Simulation summary

| formula | case | theory | remark | thermochemical threshold at 0 K [eV] |
|---|---|---|---|---|
| gas-phase dissociative ionization e⁻ + AsMe2(NEtMe) → AsMe2 + NEtMe⁺ (rearranged) + 2 e⁻ | - | r2SCAN-D4//ωB97X-D3(BJ) | not checked against measurements | 7.49 |
| gas-phase dissociative ionization e⁻ + Cu(nacnac)(PF3) → Cu(PF3) + nacnac⁺ (rearranged) + 2 e⁻ | nacnac: N,N'-dimethyl-2,4-pentanediiminato | r2SCAN-D4//ωB97X-D3(BJ) | not checked against measurements | 9.17 |
| gas-phase dissociative ionization NbF₅(py) + e⁻ → NbF₅ + C5H5N⁺ + 2 e⁻ | py: pyridine | PBE0-D3(BJ)//ωB97X-D3(BJ) | not checked against measurements | 10.19 |
| gas-phase ion-pair formation e⁻ + AsH(NEt2)2 → As(NEt2)2⁺ + H⁻ + e⁻ | - | PBE0-D3(BJ)//ωB97X-D3(BJ) | not checked against measurements | 7.77 |
| gas-phase dissociative ionization e⁻ + Co(MeCp)(chd) → Co(chd)⁺ + MeCp + 2 e⁻ | chd: 1,3-cyclohexadiene | PBE0-D3(BJ)//ωB97X-D3(BJ) | not checked against measurements | 9.77 |
| the gas-phase dissociative ionization e⁻ + ZrF4(AsH3) → ZrF4⁺ + AsH3 + 2 e⁻ | - | CCSD(T)//ωB97X-D3(BJ) | not checked against measurements | 14.41 |
| gas-phase dissociative ionization e⁻ + Hf(iPr)(NMe2)3 → Hf(NMe2)3⁺ + iPr + 2 e⁻ | - | r2SCAN-D4//ωB97X-D3(BJ) | not checked against measurements | 8.00 |
| the gas-phase dissociative electron attachment e⁻ + WCl5(OSiMe3) → WCl5⁻ + OSiMe3 | - | ωB97M-V//ωB97X-D3(BJ) | not checked against measurements; far from the other functionals | -0.22 |
| e + GeCl₃(NSi₂H₆) → NSi₂H₆ + GeCl₃+ + 2e (dissociative ionization, gas phase) | - | CCSD(T)//ωB97X-D3(BJ) | not checked against measurements | 12.47 |
| gas-phase dissociative ionization e⁻ + Co(C2Me2)(CO)2(NO) → Co(C2Me2)(CO)2 + NO⁺ + 2 e⁻ | C2Me2: 2-butyne | B2GP-PLYP-D3(BJ)//ωB97X-D3(BJ) | not checked against measurements; spin-contaminated | 9.91 |
| gas-phase dissociative electron attachment e⁻ + HfH(NMe2)2 → Hf(NMe2)2 + H⁻ | - | r2SCAN-D4//ωB97X-D3(BJ) | not checked against measurements | 2.65 |
| gas-phase dissociative electron attachment e⁻ + PCl2(NHtBu) → PCl2 + NHtBu⁻ | - | CCSD(T)//ωB97X-D3(BJ) | not checked against measurements | 2.52 |
| gas-phase dissociative ionization e⁻ + VCl3(OSiMe3) → VCl2(OSiMe3) + Cl⁺ + 2 e⁻ | - | ωB97M-V//ωB97X-D3(BJ) | not checked against measurements | 15.99 |
| gas-phase dissociative ionization e⁻ + GaMe2Ph → GaMePh⁺ + CH3 + 2 e⁻ | - | CCSD(T)//ωB97X-D3(BJ) | not checked against measurements | 9.19 |
| gas-phase dissociative ionization e⁻ + GeMe3(O2CH) → GeMe2(O2CH) + CH3⁺ + 2 e⁻ | - | CCSD(T)//ωB97X-D3(BJ) | not checked against measurements | 13.35 |
| gas-phase ion-pair formation e⁻ + ZnCl2(OMe2) → ZnCl(OMe2)⁺ + Cl⁻ + e⁻ | - | CCSD(T)//ωB97X-D3(BJ) | not checked against measurements | 7.39 |
| gas-phase dissociative ionization e⁻ + SbH(NEtMe)2 → Sb(NEtMe)2 + H⁺ + 2 e⁻ | - | ωB97M-V//ωB97X-D3(BJ) | not checked against measurements | 16.16 |
| gas-phase dissociative ionization e⁻ + Se(tBu)2 → Se(tBu)⁺ + tBu + 2 e⁻ | - | CCSD(T)//ωB97X-D3(BJ) | not checked against measurements | 10.88 |
| the gas-phase dissociative ionization e⁻ + MgCp(vinyl) → MgCp + C2H3⁺ + 2 e⁻ | - | PBE0-D3(BJ)//ωB97X-D3(BJ) | not checked against measurements | 11.62 |
| gas-phase ion-pair formation e⁻ + Ru(allyl)I(CO) → Ru(allyl)I⁻ + CO⁺ + e⁻ | - | CCSD(T)//ωB97X-D3(BJ) | not checked against measurements; some of this molecule's thresholds have a large triples correction | 14.14 |
| gas-phase dissociative ionization e⁻ + Fe(chd)(CO)3 → Fe(chd)(CO)2 + CO⁺ + 2 e⁻ | chd: 1,3-cyclohexadiene | B2GP-PLYP-D3(BJ)//ωB97X-D3(BJ) | not checked against measurements; the double hybrid and the other functionals disagree; a ground state's spin is unsure | 16.71 |
| gas-phase ion-pair formation e⁻ + Mo(CO)5(py) → Mo(CO)4(py)⁻ + CO⁺ + e⁻ | py: pyridine | r2SCAN-D4//ωB97X-D3(BJ) | not checked against measurements | 14.04 |
| the gas-phase dissociative electron attachment e⁻ + WFCl5 → WFCl4 + Cl⁻ | - | CCSD(T)//ωB97X-D3(BJ) | not checked against measurements; some of this molecule's thresholds have a large triples correction | -1.35 |
| electron-impact fragmentation of ZrCl₃(NiPr₂) gas into a rearranged ZrCl₂(NiPr₂)⁺ cation and the atomic anion Cl⁻ | - | PBE0-D3(BJ)//ωB97X-D3(BJ) | not checked against measurements | 7.77 |